DFT results

HSE06 predicts that a vacancy of La next to a vacancy of O in hexagonal La2O3 (space group P-3m1) (charge -2, spin 1/2, on the O site with 4 La at a mean 2.39 Å, about Cs symmetry, nucleus: La with 7 O at 2.35 to 2.71 Å, 3.95 Å from the atom with the most spin, mean of 2 alike) (remark: the isotropic part lacks core polarization) has an isotropic ¹³⁹La hyperfine coupling a of 12.3 MHz and an axial ¹³⁹La hyperfine coupling b (A∥ = a + 2b) of 0.33 MHz.